[vdW-DF2] TlMnAsI6 in P312, neutral As-on-I antisite, 27-atom cell: M_tot per cell = 13 μ_B, maximum atom-resolved spin moment = 4.230 μ_B
[r²SCAN+D3(BJ)] Li₂MgO₄Ti in I4̄m2, neutral Liᵢ, 40-atom supercell (remark: doubtful): M_tot per cell = 0.111 μ_B, maximum atom-resolved spin moment = 0.022 μ_B
[SOGGA] In5AlP4Sb2 in Pmm2, neutral Sb-on-In antisite (next to 3 P and 1 Sb), 24-atom cell (remark: doubtful): M_tot per cell = 0.175 μ_B, maximum atom-resolved spin moment = 0.022 μ_B
[r²SCAN] Gd₃O₆Y in R3̄, Lu(Y) (site 2 of 2), 1-in-4 replacement: M_tot per cell = 84 μ_B, maximum atom-resolved spin moment = 6.913 μ_B
[MGGAC] Hf2TiSiO8 in I-4m2, Al substituting for Si, 1 in 4: M_tot per cell = 1.01 μ_B, maximum atom-resolved spin moment = 0.141 μ_B
[r²SCAN+rVV10] cubic double perovskite Ba₂O₆ReZn, neutral v(O), 40-atom supercell: M_tot per cell = 6 μ_B, maximum atom-resolved spin moment = 1.113 μ_B
[PBEsol+SOC] wurtzite BeO, Si(O), 1-in-24 replacement: M_tot per cell = 1.999 μ_B, maximum atom-resolved spin moment = 0.515 μ_B, largest magnitude of the atomic orbital moment μL = 0.001 μ_B
[r²SCAN] LiO₈V₃ in P2₁/m, Ge(V) (5-fold site), 1-in-12 replacement: M_tot per cell = 1 μ_B, maximum atom-resolved spin moment = 0.795 μ_B
[r²SCAN] Ba3NiN2O in P4/mmm, neutral Ba vacancy (6-fold site), 28-atom cell: M_tot per cell = 6 μ_B, maximum atom-resolved spin moment = 1.006 μ_B
[r²SCAN] Al₂AsGa₂P₃ in P1, neutral Ga(P) (site 6 of 6), 32-atom supercell (remark: doubtful: the moment doesn't fit the electron count, so bands are partly filled on this k-mesh): M_tot per cell = 1.223 μ_B, maximum atom-resolved spin moment = 0.222 μ_B
[DFT-LDA] pyrite-type O₂Sn, Y(Sn), 1-in-8 replacement: M_tot per cell = 1.004 μ_B, maximum atom-resolved spin moment = 0.076 μ_B
[HSE] Ba₃O₇Ru₂ in I4/mmm, neutral v(Ba) (12-fold site), 24-atom supercell (remark: doubtful): M_tot per cell = 10.08 μ_B
[TPSS] O₆Ru₂Sr in P3̄1m, Ir(Ru), 1-in-6 replacement: M_tot per cell = 1.024 μ_B, maximum atom-resolved spin moment = 0.307 μ_B
[r²SCAN] MnRb₂Se₂ in Ibam, Fe(Mn), 1-in-6 replacement (remark: not the ground state): M_tot per cell = 29 μ_B, maximum atom-resolved spin moment = 4.441 μ_B
[AM05] Cr₂MnO₈Sr in P3̄, W(Cr), 1-in-6 replacement (remark: not the ground state): M_tot per cell = 15 μ_B, maximum atom-resolved spin moment = 4.156 μ_B
[r²SCAN] CuK₆O₈Si₂ in P1̄, P(O) (site 4 of 4), 1-in-16 replacement (remark: doubtful: two programs disagree under PBEsol): M_tot per cell = 3 μ_B
[GGA-PBEsol] lithium niobite (LiNbO₂), Pd(Nb), 1-in-8 replacement (remark: doubtful): M_tot per cell = 0.231 μ_B, maximum atom-resolved spin moment = 0.027 μ_B
[DFT-LDA] AgBiP₂S₆ in P1̄, As(S) (site 2 of 6), 1-in-24 replacement: M_tot per cell = 1 μ_B, maximum atom-resolved spin moment = 0.559 μ_B
[r²SCAN] In2CrAlO6 in R3, Si substituting for Al, 1 in 4 (remark: doubtful: the moment doesn't fit the electron count, so bands are partly filled on this k-mesh): M_tot per cell = 12.48 μ_B, maximum atom-resolved spin moment = 2.689 μ_B
[DFT-LDA] 21R-CSi in R3m, S(C) (site 6 of 7), 4.76% S doping (remark: doubtful): M_tot per cell = 0.250 μ_B, maximum atom-resolved spin moment = 0.077 μ_B
[GGA-PBEsol] Al₄InN₈Sc₃ in Pm, neutral v(N) (site 2 of 8), 48-atom supercell: M_tot per cell = 1 μ_B, maximum atom-resolved spin moment = 0.099 μ_B
[DFT-LDA] Al₂Cd₉O₂₄Zn₁₃ in P31m, intermediate defect pair (remark: doubtful): M_tot per cell = 0.000 μ_B
[HSE] Al₄CuMo in P4/mmm, vanadium-for-molybdenum substitution, 1-in-4 replacement (remark: doubtful): M_tot per cell = 0.440 μ_B
[DFT-LDA] α-quartz GeO₂ in P3₁21, Ir(Ge), 1-in-9 replacement: M_tot per cell = 1 μ_B, maximum atom-resolved spin moment = 0.589 μ_B